First-principles data

1. tetragonal Al1 Ga1 S4 Tl2 (I-42m): r2SCAN meta-GGA density 5.252 g/cc, nearest-neighbor distance averaged over all atoms 2.463 Å, cell length a 8.139 Å, unit-cell parameter c 6.049 Å, mean distance between the thallium site and the 6 closest atoms 3.078 Å
2. monoclinic Cd1 Hg1 Se3 Te1 Zn2 (Cm): HSE06 hybrid DFT density 6.103 g/cc, nearest-neighbor distance averaged over all atoms 2.557 Å, cell length a 8.471 Å, lattice parameter b 8.531 Å, unit-cell parameter c 6.087 Å, β angle of the conventional unit cell 90.02 degrees
3. orthorhombic Ag1 Pd1 Rh1 Zr1 (Pmmm): r2SCAN meta-GGA density 10.43 g/cc, nearest-neighbor distance averaged over all atoms 2.754 Å, cell length a 3.722 Å, lattice parameter b 4.059 Å, unit-cell parameter c 4.306 Å, mean distance between the silver site and the 12 closest atoms 2.853 Å
4. rhombohedral Hf1 O3 Zn1 (R-3): r2SCAN meta-GGA density 8.406 g/cc, nearest-neighbor distance averaged over all atoms 2.032 Å, cell length a 5.334 Å, unit-cell parameter c 14.04 Å, mean distance between the zinc site and the 6 closest atoms 2.162 Å
5. TiTe (P-6m2): r2SCAN meta-GGA density 6.844 g/cc, nearest-neighbor distance averaged over all atoms 2.795 Å, cell length a 3.676 Å, unit-cell parameter c 3.639 Å, mean distance between the titanium site and the 6 closest atoms 2.795 Å
6. tetragonal Ag1 Br4 Co1 Cu1 (I-4): HSE06 hybrid DFT density 4.429 g/cc, nearest-neighbor distance averaged over all atoms 2.479 Å, cell length a 6.104 Å, unit-cell parameter c 11.07 Å, average nearest-neighbor distance around Cu (CN = 4) 2.482 Å, average nearest-neighbor distance around Ag (CN = 4) 2.723 Å
7. monoclinic Cl3 Na1 Pb1 (Pm): r2SCAN meta-GGA density 3.285 g/cc, nearest-neighbor distance averaged over all atoms 2.753 Å, cell length a 5.621 Å, lattice parameter b 4.370 Å, unit-cell parameter c 7.352 Å, β angle of the conventional unit cell 109.6 degrees
8. cubic Lu1 N4 Zr3 (Pm-3m): DFT (PBEsol) density 8.729 g/cc, nearest-neighbor distance averaged over all atoms 2.289 Å, cell length a 4.579 Å, mean distance between the lutetium site and the 6 closest atoms 2.289 Å